r²SCAN predicts that HfTiZnIn (P4mm) (-1.2% biaxial strain parallel to (001)) has a strain normal to the (001) plane of 1.355 %.
r²SCAN gives K2NiF4-type Ba₂ZrO₄ (-4.5% biaxial strain parallel to (001)) a strain normal to the (001) plane of 3.481 %.
r²SCAN gives CaMgZn₂Al (I4̄m2) (-1.5% biaxial strain parallel to (001)) a strain normal to the (001) plane of 1.316 %.
r²SCAN predicts that scheelite-type barium molybdate (I4₁/a) (-1.5% biaxial strain parallel to (001)) has a strain normal to the (001) plane of 1.613 %.
r²SCAN gives BaAgGa₃ (I4mm) (+0.8% biaxial strain parallel to (001)) a strain normal to the (001) plane of -0.735 %.
r²SCAN gives Mg₄SeTe₃ (I4̄2m) (+1.6% biaxial strain parallel to (001)) a strain normal to the (001) plane of -2.209 %.
r²SCAN predicts that MgCu₂HfTe₄ (I4̄2m) (-1% biaxial strain parallel to (001)) has a strain normal to the (001) plane of 1.266 %.
r²SCAN predicts that chalcopyrite zinc silicon nitride (-1% biaxial strain parallel to (001)) has a strain normal to the (001) plane of 1.080 %.